DFT results

At the r2SCAN-D4//PBE0-D3(BJ) level, the gas-phase reaction CH3CH2N(CH3)CH3 → HN(CH3)2 + C2H4 (remark: the same calculation in ωB97M-V missed its lab check on main-group barriers) shows a one-step enthalpy of activation, 298 K of 258.7 kJ mol⁻¹.
At the PW6B95-D3(BJ)//ωB97X-D3(BJ) level, Cl + Nb(CH3)3Cl2 → HCl + Nb(CH2)(CH3)2Cl2 (abstraction, gas phase) (remark: the same calculation in ωB97M-V missed its lab check on activation energies) shows an activation enthalpy at 298 K relative to the separated reactants on the doublet surface of -26.7 kJ mol⁻¹.